Calculated properties

[LDA] tetragonal barium chromate(VI) (I4₁/a), at a pressure of 2.5 GPa: average electron effective mass = 3.45 mₑ
[r²SCAN] monoclinic Sc₆PAs₅ (C2/m): E_f = -1.62 eV/atom
[r²SCAN] triclinic Mg₂MnN₃ (P1̄), under uniaxial strain of -3% in the [001] direction: total magnetic moment per atom = 0.00 μB per atom
[r²SCAN] orthorhombic Hf₂MoAs₆ (C222): cell volume per atom = 17.3 Å3/atom
[PBEsol+DMFT] monoclinic K₂PdHg₂Cl₈ (C2/m), -1.5% isotropic strain within the (100) plane: largest lasting magnetic moment of any d shell in the paramagnetic regime = 0.017 μB, maximum equal-time d-shell moment = 0.807 μB
[MS1] tetragonal Cs₂BaCdAs₂ (I4mm) (remark: doubtful: it includes the strain energy of another functional's geometry): E_f = -0.61 eV/atom
[PBEsol+DMFT] Sc2Fe9Ga (P4/mmm): largest lasting magnetic moment of any d shell in the paramagnetic regime = 1.743 μB, maximum equal-time d-shell moment = 2.312 μB
[PBEsol+D3] trigonal ordered Sn₁.₅Si₁.₅Pb (P3m1): calculated energy band gap = 0.00 eV
[r²SCAN] PbSc2ZrO6 (R32): density ρ = 6.269 g/cm³, average nearest-neighbor distance = 2.053 angstrom, cell parameter a = 5.658 angstrom, unit-cell edge length c = 13.88 angstrom, mean Sc-site bond distance (CN = 6) = 2.106 angstrom
[PET-OMat-S (machine-learned potential)] TiZr3Rh4 (Pmmm): cell volume per atom = 17.2 Å3/atom
[MGGAC] tetragonal ordered BaIn₂.₅Al₁.₅ (P4̄m2), +1.5% isotropic strain within the (001) plane: calculated energy band gap = 0.00 eV
[PBEsol] tetragonal SrMnP (P4/nmm), at a pressure of 4.5 GPa: cell parameter a = 3.702 angstrom, unit-cell edge length c = 8.577 angstrom, density ρ = 4.902 g/cm³, average nearest-neighbor distance = 2.499 angstrom, minimum distance from Sr to its nearest neighbors = 2.983 angstrom, largest Sr–ligand distance in the first coordination shell = 3.292 angstrom
[N12] Mg3SiO (Imma): DOS near E_F (about ±0.2 eV) = 0.059 states/eV per atom
[GFN1-xTB (tight binding)] rhombohedral RhCu₆ (R3̄m): cell volume per atom = 13.9 Å3/atom
[PBEsol+DMFT] V4Fe5Al (P4/mmm): largest lasting magnetic moment of any d shell in the paramagnetic regime = 0.755 μB, maximum equal-time d-shell moment = 1.871 μB, mass enhancement m*/m = 1.773
[LDA] triclinic C₁₂H₁₀P₂Te₂ (P1): directionally averaged hole effective mass (harmonic mean) = 0.954 mₑ